Calculated properties

Si, Cr–Ge complex (Cr_i–Ge_Si), charge +1, spin 5/2, about C2v symmetry, nucleus: Si with 3 Si at 2.33 to 2.41 Å, 1 Ge at 2.46 Å and 1 Cr at 2.49 Å, 2.49 Å from the atom with the most spin, mean of 2 alike by DD-PBE0 on HSE06 geometries -> net spin on the atom (in its Voronoi cell) 0.106 electrons
monoclinic HfO2 (space group P21/c), F on O's site next to F on O's site, charge -1, spin 1/2, on the O site with 3 Hf at a mean 2.08 Å and the O site with 3 Hf at a mean 2.08 Å, about C1 symmetry, nucleus: Hf with 6 O at 2.03 to 2.39 Å and 1 F at 2.33 Å, 3.56 Å from the atom with the most spin by DD-PBE0 on HSE06 geometries -> net spin on the atom (in its Voronoi cell) -0.005 electrons
4H-SiC, H–O complex (H_i–O_C), 4H polytype, charge 0, spin 1/2, on the quasi-cubic site of C, about C1 symmetry, nucleus: Si with 4 C at 1.88 to 1.89 Å, 3.05 Å from the atom with the most spin by HSE06 (remark: this charge is never the stable one) -> net spin on the atom (in its Voronoi cell) 0.011 electrons, net s spin on the atom (in its PAW sphere) 0.003 electrons, net p spin on the atom (in its PAW sphere) 0.002 electrons, net d spin on the atom (in its PAW sphere) 0.001 electrons
α-quartz SiO2 (space group P3221), Ge on Si's site next to interstitial O, charge +1, spin 1/2, about C1 symmetry, nucleus: Si with 4 O at 1.61 to 1.64 Å, 3.22 Å from the atom with the most spin by HSE06 -> net spin on the atom (in its Voronoi cell) 0.000 electrons
β-Si3N4, Si-site Ge, charge -1, spin 1/2, about Cs symmetry, nucleus: Si with 4 N at 1.71 to 1.74 Å, 5.88 Å from the atom with the most spin, mean of 2 alike by HSE06 (remark: this charge is never the stable one) -> net spin on the atom (in its Voronoi cell) 0.005 electrons, net s spin on the atom (in its PAW sphere) 0.002 electrons, net p spin on the atom (in its PAW sphere) 0.002 electrons, net d spin on the atom (in its PAW sphere) 0.001 electrons